- wurtzite GaN (P63mc, #186), beryllium–vacancy complex (Be_Ga–Va_N), charge +2, atom: N with 1 Be at 1.69 Å and 3 Ga at 1.95 to 1.98 Å, 1.7 Å from the defect: DFT-r2SCAN Bader charge of N (ground state) -1.79 e, change in the Bader charge of N (from the perfect crystal) -0.18 e
- beta-Si3N4 (P63/m, #176), germanium–germanium complex (Ge_Si–Ge_Si), charge -2, atom: N with 1 Si at 1.68 Å and 2 Ge at 1.78 to 1.97 Å, 1.8 Å from the defect: DFT-r2SCAN Bader charge of N (ground state) -1.87 e, change in the Bader charge of N (from the perfect crystal) 0.46 e